hybrid DFT (HSE06) predicts that Ti4Au4Al3In (Imm2) has an energy of mixing from TiAuAl and TiAuIn in the P63/mmc structure of 9.168 meV/atom. r²SCAN+rVV10 predicts that the point defect V_Mg[0] (site 3 of 3) in Mg3CdZn2Se6 (Cm, monoclinic) (36-atom cell, from the pure elements) has a formation energy of 5.45 eV. DFT (r2SCAN) gives the point defect Rh_Ta in orthorhombic LaTaO4 (1 in 4) (remark: doubtful: it includes the strain energy of another functional's geometry) a substitution energy of 9.22 eV. DFT (PBEsol) predicts that the point defect Li_Ge (site 2 of 2) in ordered GeZr0.5Ti0.5O3 (R3m, rhombohedral) (1 in 6) (remark: doubtful) has a net spin moment of the cell of 0.125 μB and a largest spin moment on one atom of 0.030 μB. PET-MAD-S 1.6 (machine-learned potential) gives AgHgPS4 (I-4, tetragonal) a volume of 24.6 Å³/atom. vdW-DF2 gives the point defect Si_Ge (site 1 of 2) in ordered La4Ge2.5Sn0.5 (I-4, tetragonal) (1 in 10) (remark: doubtful: it includes the strain energy of another functional's geometry) a substitution energy of 0.50 eV. DFT-LDA predicts that the point defect V_Ge[0] (site 9 of 10) in SnGe5 (P1, triclinic) (36-atom cell, Ge-rich) (remark: doubtful: it includes the strain energy of another functional's geometry) has a formation energy of 1.56 eV. hybrid DFT (HSE06) predicts that HfScMn4Al8 (P4/mmm, tetragonal) has a magnetic moment of 0.79 μB/atom. DFT (r2SCAN) predicts that the point defect Y_i[0] in Y8Ni (P-62m, hexagonal) (27-atom cell) has a largest shift of a host atom of 1.165 Å. TM gives a neutral C vacancy (site 1 of 2) in Hf5Ga2C3 (C2/m) (30-atom cell) a density of states within about 0.4 eV of the Fermi level of 0.341 states/eV per atom. r²SCAN+D3(BJ) predicts that W3ReSe8 (Pmm2) has a lattice constant a of 3.285 Å, a lattice constant b of 13.07 Å and a lattice constant c of 5.723 Å. r²SCAN+rVV10 predicts that the point defect Mn_Pb in pyrite-type PbO2 (Pa-3, cubic) (1 in 8) has a substitution energy of -2.06 eV. r²SCAN+rVV10 predicts that the (10-10) Zr2Co3Al surface (P63/mmc, hexagonal) (8.7 Å film) has a work function of 3.90 eV. WC gives Ni3Cu (R-3m, rhombohedral) (remark: doubtful: it includes the strain energy of another functional's geometry) a formation energy of 0.02 eV/atom. DFT (r2SCAN) predicts that the point defect V_Pt[0] (next to 4 Au, 4 Pt and 4 Zn) in Pt3AuZn2 (P4/mmm, tetragonal) (24-atom cell) has a mean outward shift of the defect site's first shell of neighbours of -0.033 Å and a largest shift of a host atom of 0.060 Å. HISS predicts that the (100) surface of Al6PAs5 (C2) (12.0 Å film) has an electron affinity of 4.18 eV. N12-SX gives the (11-20) K3Cl2I surface (P-3m1, trigonal) (11.4 Å film) an ionization potential of 5.73 eV. DFT (r2SCAN) predicts that ZnPbSe2 (P4/mmm) has a transverse speed of sound in a polycrystal of 1.986 km/s and an elastic Debye temperature of 226.8 K. DFT (r2SCAN) gives Ca2MgNi2O6 (Amm2, orthorhombic) a density of 4.288 g/cm³, a mean distance to the nearest neighbour of 1.964 Å, a lattice constant a of 5.145 Å, a lattice constant b of 5.144 Å, a lattice constant c of 18.60 Å and a mean distance from Ca to its nearest neighbour of 2.284 Å. TM gives Ag6InGa8 (R-3, rhombohedral) (remark: doubtful) a density of states within about 0.4 eV of the Fermi level of 0.286 states/eV per atom. hybrid DFT (HSE06) gives the (010) surface of Rb2Au2SeTe (Amm2) (10.5 Å film) (remark: doubtful: the cells may differ in a second way, such as a distortion that only some of them made, so their differences needn't come from the stated change) a computed band gap of 2.46 eV. hybrid DFT (HSE06) gives Ta2CrWN2 (P4mm, tetragonal) a computed band gap of 0.00 eV. DFT (r2SCAN) predicts that Ni6Co2CuIn6 (R-3, rhombohedral) has a volume of 15.8 Å³/atom. vdW-DF2 gives a 2D sheet of SbSe2 (P-3m1, trigonal) (3 layers) a density of states within about 0.2 eV of the Fermi level of 0.815 states/eV per atom. r²SCAN+SOC predicts that a neutral La vacancy (next to 4 As and 2 Se) in La4As3Se (P2/c) (32-atom cell) has a density of states within about 0.4 eV of the Fermi level of 0.164 states/eV per atom. r²SCAN+rVV10 gives the (1 0 0) CoTeO3 surface (Pnma, orthorhombic) (12.0 Å film) (remark: not the ground state; doubtful: it includes the strain energy of another functional's geometry) a surface energy of 0.79 J/m2. DFT (r2SCAN) predicts that a thin (10-10)-oriented layer of Sr2Zn6Ga3 (about 13 Å thick (on the ordered crystal's own axes), with Al for the outermost Ga) has a computed band gap of 0.00 eV. DFT (PBEsol) gives In substituting for Al in Cr3Al (Pm-3n) (25% In) a density of states within about 0.4 eV of the Fermi level of 0.715 states/eV per atom. hybrid DFT (HSE06) predicts that the (1 1 0) CuZn8 surface (I4/mmm, tetragonal) (11.4 Å film) (remark: doubtful: it includes the strain energy of another functional's geometry) has a surface energy of 0.97 J/m2. DFT (PBEsol) gives CaNbO4 (P-1, triclinic) a bulk modulus of 101 GPa. DFT (PBEsol) gives the (1 1 1) Ca8Rh surface (Fm-3m, cubic) (12.7 Å film) a work function of 2.81 eV. r²SCAN+rVV10 gives the point defect Cl_S in stannite Cu2ZnGeS4 (I-42m, tetragonal) (5% Cl) a net spin moment of the cell of 1 μB and a largest spin moment on one atom of 0.195 μB.